* SrLa2SnO6 (R32): PBE ΔH_f -2.56 eV/atom
* Ga2Al2GeO8 (C2/m), uniaxial strain ε = -1.2% along [001]: MACE-MPA-0+D3(BJ) (machine-learned potential) atomic volume 10.6 Å³ per atom
* TiMo3Co8 (P-4m2), +2% (001) biaxial strain: EAM (force field) strain energy per atom 6.988 meV atom⁻¹, average in-plane normal stress (+ tensile, − compressive) 4.186 GPa
* BiSb3Se4Te2 (Pm), -1.5% (001) biaxial strain: TPSS (remark: doubtful) conduction-band effective mass 0.12 mₑ
* VNBr (P-3m1): PBE (remark: doubtful: it includes the strain energy of another functional's geometry) ΔH_f -0.40 eV/atom
* GaAl3Sb2As2 (Pm), uniaxial strain ε = +2% along [010]: PBEsol (remark: without LO-TO splitting) top zone-centre optical mode 348 cm-1
* SnSi3O8 (P2/m), uniaxial strain ε = -0.75% along [001]: rigid-ion Morse (force field) atomic volume 9.2 Å³ per atom
* Mg3Zn2S3Se2 (Cm): PBEsol (remark: doubtful) harmonic mean of the directional hole effective masses 0.730 mₑ
* TeSO6 (R-3), at 4.5 GPa: PBEsol a 4.593 Å, c-axis lattice parameter 12.20 Å, ρ 5.712 g/cc, mean nearest-neighbour distance 1.695 Å, shortest bond length from S to its first coordination sphere 1.658 Å, longest center-to-vertex distance in the S coordination polyhedron 1.658 Å
* Pb2AlNbO6 (Pmm2): HSE06@PBE computed E_gap 2.71 eV
* rhombohedral AgBiSe2 (R-3m), +2.4% uniaxial strain along [11-20]: PBEsol lowest ω_opt(Γ) (< 0 if imaginary) 63.14 cm-1
* Ge7Sn5 (R3): GFN1-xTB (tight binding) (remark: without LO-TO splitting) top zone-centre optical mode 259 cm-1